At the B3LYP level, a substitutional Hf impurity at the Sc site (next to 5 Br and 1 Co) in Sc7CoBr12 in R-3, no. 148 (14.3% Hf doping) shows a computed largest gap near EF of 1.821 eV, a computed energy of the lowest unoccupied state relative to the highest occupied state of 1.699 eV, a net magnetic moment of the simulation cell (spin only) of 1 μ_B and a largest single-site spin moment (m_max) of 0.632 μ_B.
According to GGA-PBEsol, HfTi2CrC4 in C2/m has a lowest Γ-point phonon frequency excluding acoustic modes (imaginary reported as negative) of 161.7 cm^-1.
According to SevenNet-l3i5 (machine-learned potential), PdNi2Si4 in R-3m, no. 166 has a Hill shear modulus of 26.65 GPa, a Young's modulus (Voigt–Reuss–Hill average) of 75.58 GPa, a C11 of 175.8 GPa, a C12 of 147.9 GPa, a C13 of 123.3 GPa and a C33 of 246.6 GPa.
According to GGA-PBEsol, a substitutional Cu impurity at the Al site in rhombohedral perovskite BiAlO3 (1 in every 8 substituted) has a net magnetic moment of the simulation cell (spin only) of 1.998 μ_B and a largest single-site spin moment (m_max) of 0.884 μ_B.